Task: estimate the r2SCAN+rVV10 result for MeNH2 adsorbed on bare cubic TaN(100), distorted (coverage 0.65 per nm², intact) (remark: the thin slab distorts; the surface is metastable, as it has a lower form).
Answer: shortest N_ads–Ta_surf bond distance 2.29 Å, largest adsorption-induced change in C-N bond length 0.015 Å, largest adsorption-induced change in C-H bond length -0.007 Å and largest adsorption-induced change in N-H bond length 0.007 Å